First-principles data

| Compound | Symmetry | Method | Result | observed |
|---|---|---|---|---|
| hexagonal Zr3Ti7Si6 | P-62m, No. 189 | r2SCAN | theoretical density 4.90 g/cm³; energy above the lowest-energy combination of other phases 27 meV atom⁻¹; cohesive energy (E_coh) 5.70 eV/atom; DOS(E_F) 0.43 per eV per atom | - |
| cubic Li6OTe2 | Fm-3m, No. 225 | r2SCAN | theoretical density 3.28 g/cm³; energy above the lowest-energy combination of other phases 81 meV atom⁻¹; cohesive energy (E_coh) 3.25 eV/atom | - |
| 3R-YCuO2 | - | optB86b-vdW | theoretical density 4.99 g/cm³; energy above the lowest-energy combination of other phases 11 meV atom⁻¹ | - |
| orthorhombic Sr2YAlO5 | Imma, No. 74 | r2SCAN | theoretical density 4.60 g/cm³; energy above the lowest-energy combination of other phases 73 meV atom⁻¹; cohesive energy (E_coh) 6.14 eV/atom | - |
| hexagonal Ti6N5 | P63/mcm, No. 193 | r2SCAN | theoretical density 5.16 g/cm³; energy above the lowest-energy combination of other phases 176 meV atom⁻¹; cohesive energy (E_coh) 6.41 eV/atom; DOS(E_F) 0.48 per eV per atom | - |
| Li3AlGeO5 | Pna21 | r2SCAN | theoretical density 3.22 g/cm³; energy above the lowest-energy combination of other phases -1 meV atom⁻¹; cohesive energy (E_coh) 5.11 eV/atom | - |
| hexagonal Mg2InN | P63/mmc, No. 194 | r2SCAN | theoretical density 4.35 g/cm³; energy above the lowest-energy combination of other phases 55 meV atom⁻¹; cohesive energy (E_coh) 3.22 eV/atom; DOS(E_F) 0.26 per eV per atom | - |
| trigonal Ti3Hg2B4 | P-3m1, No. 164 | r2SCAN | theoretical density 8.89 g/cm³; energy above the lowest-energy combination of other phases 20 meV atom⁻¹; cohesive energy (E_coh) 5.17 eV/atom; DOS(E_F) 0.21 per eV per atom | - |
| monoclinic TbLu3Br6 | C2/m, No. 12 | r²SCAN+rVV10 | theoretical density 6.57 g/cm³; energy above the lowest-energy combination of other phases 20 meV atom⁻¹ | - |
| rhombohedral Cu2Mn4Ta4O15 | R-3c, No. 167 | r²SCAN+U | theoretical density 7.28 g/cm³; energy above the lowest-energy combination of other phases 143 meV atom⁻¹ | - |
| cubic Ge(SeO3)(TeO3) | P213, No. 198 | r²SCAN+rVV10 | theoretical density 5.11 g/cm³; energy above the lowest-energy combination of other phases 4 meV atom⁻¹; cohesive energy (E_coh) 4.20 eV/atom | - |
| monoclinic BeNiP2O7 | C2, No. 5 | r²SCAN+U | theoretical density 3.76 g/cm³; energy above the lowest-energy combination of other phases 153 meV atom⁻¹ | - |
| monoclinic RbNaLi6Si8O20 | C2/m, No. 12 | r²SCAN+rVV10 | theoretical density 2.57 g/cm³; energy above the lowest-energy combination of other phases 26 meV atom⁻¹; cohesive energy (E_coh) 5.80 eV/atom | - |
| orthorhombic Li2WReN4 | Pmma, No. 51 | r2SCAN | theoretical density 9.74 g/cm³; energy above the lowest-energy combination of other phases 32 meV atom⁻¹; cohesive energy (E_coh) 5.40 eV/atom; DOS(E_F) 0.20 per eV per atom | - |
| tetragonal Bi2CoO6 | P42/mnm, No. 136 | r²SCAN+U | theoretical density 8.30 g/cm³; DOS(E_F) 0.136 per eV per atom | - |
| B4 magnesium sulphide | - | r²SCAN+rVV10 | theoretical density 2.08 g/cm³; cohesive energy (E_coh) 4.10 eV/atom | MgS (Fm-3m): cohesive energy = 4 eV per atom (from formation heats); MgS (NaCl type, Fm-3m): density = 2.66 g/cm³ |
| Y2HfS5 | Pnma | r2SCAN | theoretical density 5.29 g/cm³; energy above the lowest-energy combination of other phases 12 meV atom⁻¹; cohesive energy (E_coh) 5.84 eV/atom | - |
| rhombohedral Cs4Rb6K4Si4Te3F24 | R-3m, No. 166 | r2SCAN | theoretical density 3.35 g/cm³; energy above the lowest-energy combination of other phases 18 meV atom⁻¹; cohesive energy (E_coh) 4.24 eV/atom | - |
| orthorhombic Ta18N29 | Amm2, No. 38 | r2SCAN | theoretical density 9.91 g/cm³; energy above the lowest-energy combination of other phases 52 meV atom⁻¹; cohesive energy (E_coh) 7.23 eV/atom; DOS(E_F) 0.14 per eV per atom | - |
| triclinic SrW2O7 | P-1, No. 2 | r2SCAN | theoretical density 6.72 g/cm³; energy above the lowest-energy combination of other phases 42 meV atom⁻¹; cohesive energy (E_coh) 6.38 eV/atom | - |
| tetragonal Sc2MgCu2 | P4/mbm, No. 127 | r2SCAN | theoretical density 4.40 g/cm³; energy above the lowest-energy combination of other phases -6 meV atom⁻¹; cohesive energy (E_coh) 3.74 eV/atom; DOS(E_F) 1.01 per eV per atom | - |
| Re2Pt2N | P63/mmc | r2SCAN | theoretical density 19.89 g/cm³; energy above the lowest-energy combination of other phases 228 meV atom⁻¹; cohesive energy (E_coh) 6.19 eV/atom; DOS(E_F) 0.67 per eV per atom | - |
| hexagonal scandium antimonide | P63/mmc, No. 194 | r²SCAN+rVV10 | theoretical density 5.39 g/cm³; cohesive energy (E_coh) 4.63 eV/atom; DOS(E_F) 0.173 per eV per atom | ScSb (Fm-3m): cohesive energy = 774 kJ/mol, or 4.01 eV per atom (heats of formation) |
| A15 Zr3Sn | - | r2SCAN | theoretical density 7.28 g/cm³; energy above the lowest-energy combination of other phases 24 meV atom⁻¹; cohesive energy (E_coh) 5.48 eV/atom; DOS(E_F) 1.00 per eV per atom | - |